DFT results

1. splitting of H2* into 2 H* on Al-terminated Al3Ta(110) with C precoverage of 10.0 per nm², surface cell area 1.4 nm²: RPBE//rev-vdW-DF2 (remark: the surface itself rearranges; counts from the reactant's rearranged layer; may include a further rebuilding of the surface; a lower path may have been missed) TS energy vs. gas-phase reactant 0.48 eV
2. Si3H8* → SiH3SiHSiH3* + H* over RuSi(110) in the CsCl structure type, Ru/Si-terminated, carrying 3.1 PF3/nm², surface cell area 0.97 nm²: r2SCAN+rVV10//rev-vdW-DF2 (remark: the same calculation in rev-vdW-DF2 missed its lab check on clean surfaces' barriers) TS energy vs. gas-phase reactant -1.93 eV, transition-state energy relative to that on the clean surface, both referenced to the gas phase 1.62 eV
3. reaction Ru(dmpd)2* → Ru(CH3C(CH)CHC(CH2)CH3)(dmpd)* + H* on Ru(0001) precovered with 5.0 H per nm², 1.59 nm² cell, dmpd: 2,4-dimethylpentadienyl: rev-vdW-DF2 (remark: this method missed its lab check on clean surfaces' barriers; the search may have missed a lower arrangement of the layer; any barrier to entering the layer is left out) TS energy vs. gas-phase reactant -1.11 eV
4. the reaction SiFI3* → SiI3* + F* on Si-terminated HfSi(210) (axes b < c < a): optB88-vdW//rev-vdW-DF2 (remark: the same calculation in rev-vdW-DF2 missed its lab check; it probably has a faster way to split) TS energy vs. gas-phase reactant -1.53 eV